Computed values

gaseous WCl5(AsH3)⁻, anion of: (arsine)pentachlorotungsten / ωB97M-V//ωB97X-D3(BJ) / ground-state spin multiplicity: 3
gaseous SnHBr2⁺, cation of: dibromohydridotin / ωB97M-V//ωB97X-D3(BJ) / ground-state spin multiplicity: 1
gaseous W(CO)4(PF3)⁻, anion of: tetracarbonyl(trifluorophosphine)tungsten / ωB97M-V//ωB97X-D3(BJ) / ground-state spin multiplicity: 2
gaseous RuH2F2⁻, anion of: difluorodihydridoruthenium / ωB97M-V//ωB97X-D3(BJ) / ground-state spin multiplicity: 2
gaseous PtMe3⁻, anion of: trimethylplatinum / ωB97M-V//ωB97X-D3(BJ) / ground-state spin multiplicity: 1
gaseous NbO2⁺, cation of: niobium dioxide / ωB97M-V//ωB97X-D3(BJ) / ground-state spin multiplicity: 1
gaseous NbBr⁻, anion of: niobium monobromide / ωB97M-V//ωB97X-D3(BJ) (remark: a ground state's spin is unsure) / ground-state spin multiplicity: 6
gaseous TiCl(NH2)⁺, cation of: amidochlorotitanium / ωB97M-V//ωB97X-D3(BJ) / ground-state spin multiplicity: 2
gaseous TaF2Cl2⁻, anion of: dichlorodifluorotantalum / ωB97M-V//ωB97X-D3(BJ) / ground-state spin multiplicity: 1
gaseous IrF2(NH2)⁻, anion of: amidodifluoroiridium / ωB97M-V//ωB97X-D3(BJ) / ground-state spin multiplicity: 2
gaseous CrOBr2⁺, cation of: dibromooxochromium / ωB97M-V//ωB97X-D3(BJ) (remark: spin-contaminated) / ground-state spin multiplicity: 2
gaseous RuMeCl2, name: dichloro(methyl)ruthenium / ωB97M-V//ωB97X-D3(BJ) / ground-state spin multiplicity: 4
gaseous AlH(NH2)⁻, anion of: amidohydridoaluminium / ωB97M-V//ωB97X-D3(BJ) / ground-state spin multiplicity: 1
gaseous Mo(OH)2I2 / ωB97M-V//ωB97X-D3(BJ) / ground-state spin multiplicity: 3
gaseous AsOF2⁺, cation of: difluorooxoarsenic / ωB97M-V//ωB97X-D3(BJ) / ground-state spin multiplicity: 1
gaseous RuF(CO)2⁻, anion of: dicarbonylfluororuthenium / ωB97M-V//ωB97X-D3(BJ) / ground-state spin multiplicity: 1
gaseous Cr(CO)5(CNMe), CNMe: methyl isocyanide / ωB97M-V//PBE0-D3(BJ) / ground-state spin multiplicity: 1
gaseous FeCl(CO)2⁻, anion of: dicarbonylchloroiron / ωB97M-V//ωB97X-D3(BJ) (remark: spin-contaminated) / ground-state spin multiplicity: 3
gaseous WOF2⁻, anion of: difluorooxotungsten / ωB97M-V//ωB97X-D3(BJ) / ground-state spin multiplicity: 2
gaseous IrF2(OH), name: difluoro(hydroxo)iridium / ωB97M-V//ωB97X-D3(BJ) / ground-state spin multiplicity: 3
gaseous Ir(PMe3)⁺, cation of: (trimethylphosphine)iridium / ωB97M-V//ωB97X-D3(BJ) / ground-state spin multiplicity: 3
gaseous MoI2⁻, anion of: molybdenum diiodide / ωB97M-V//ωB97X-D3(BJ) / ground-state spin multiplicity: 6
gaseous CoO(OH)2, name: dihydroxooxocobalt / ωB97M-V//ωB97X-D3(BJ) / ground-state spin multiplicity: 4
gaseous V(NEtMe), name: (ethylmethylamido)vanadium / ωB97M-V//ωB97X-D3(BJ) / ground-state spin multiplicity: 5
gaseous FeCpEt(CO), name: carbonyl(cyclopentadienyl)(ethyl)iron / ωB97M-V//ωB97X-D3(BJ) (remark: a ground state's spin is unsure) / ground-state spin multiplicity: 1
gaseous RuH2Cl, name: chlorodihydridoruthenium / ωB97M-V//ωB97X-D3(BJ) (remark: a species has a lower, rearranged form) / ground-state spin multiplicity: 2
gaseous Ta(NtBu)Cl⁻, anion of: (tert-butylimido)chlorotantalum / ωB97M-V//ωB97X-D3(BJ) / ground-state spin multiplicity: 2
gaseous FeOCl2, name: dichlorooxoiron / ωB97M-V//ωB97X-D3(BJ) / ground-state spin multiplicity: 5
gaseous PtCl(CO)⁻, anion of: carbonylchloroplatinum / ωB97M-V//ωB97X-D3(BJ) / ground-state spin multiplicity: 1
gaseous Zr(NMe2)⁻, anion of: (dimethylamido)zirconium / ωB97M-V//ωB97X-D3(BJ) / ground-state spin multiplicity: 3
gaseous SbOBr, name: bromooxoantimony / ωB97M-V//ωB97X-D3(BJ) / ground-state spin multiplicity: 1
gaseous RuF(OH)⁺, cation of: fluoro(hydroxo)ruthenium / ωB97M-V//ωB97X-D3(BJ) (remark: a ground state's spin is unsure) / ground-state spin multiplicity: 4